DFT results

1. α-gallium(III) nitride, Ca_{Ga}-Si_{Ga} pair, charge +1, spin 1/2, about C1 symmetry, nucleus: Ca with 4 N at 2.20 to 2.26 Å, part of the defect, 2.26 Å from the atom with the most spin: DD-PBE0 on HSE06 geometries ⁴³Ca quadrupolar coupling constant CQ -2.60 MHz, Voronoi spin population of the atom 0.041 electrons
2. baddeleyite-type hafnium dioxide, Ca_{Hf}-N_{O} pair, charge -2, spin 1/2, on the O site with 4 Hf at a mean 2.20 Å, about C1 symmetry, nucleus: Ca with 6 O at 2.18 to 2.36 Å and 1 N at 2.48 Å, part of the defect, 2.48 Å from the atom with the most spin: HSE06 ⁴³Ca quadrupolar coupling constant CQ 1.78 MHz, quadrupole asymmetry parameter 0.89, Voronoi spin population of the atom 0.026 electrons, site-projected net spin of s character (PAW sphere) 0.003 electrons, net p-electron spin within the atom's projector augmented-wave sphere 0.004 electrons, d-orbital spin population in the atom's PAW sphere 0.013 electrons
3. wurtzite aluminium nitride [No. 186], Ca_{Al}-V_{N} pair, charge +1, spin 1/2, about Cs symmetry, nucleus: Ca with 4 N at 2.19 to 2.87 Å, part of the defect, 3.11 Å from the atom with the most spin: HSE06 ⁴³Ca quadrupolar coupling constant CQ -2.68 MHz, quadrupole asymmetry parameter 0.14, Voronoi spin population of the atom 0.163 electrons, site-projected net spin of s character (PAW sphere) 0.023 electrons, net p-electron spin within the atom's projector augmented-wave sphere 0.011 electrons, d-orbital spin population in the atom's PAW sphere 0.026 electrons
4. α-aluminium oxide [No. 167], C_{Al}-Ca_{Al} pair, charge -3, spin 1/2, about C1 symmetry, nucleus: Ca with 6 O at 2.06 to 2.40 Å and 1 C at 2.75 Å, part of the defect, 2.75 Å from the atom with the most spin: r2SCAN on HSE06 geometries ⁴³Ca quadrupolar coupling constant CQ -5.15 MHz, Voronoi spin population of the atom 0.002 electrons